Calculated properties

amorphous InGaZnO4 with a low mass density of 5.24 g cm⁻³, O atom (bonded to 3 In at 2.09 to 2.21 Å), defect-free, quenched sample 3 / r²SCAN with semicore states (remark: such values missed their lab check; a learned potential made the glass) / ¹⁷O quadrupolar coupling constant C_Q: 5.78 MHz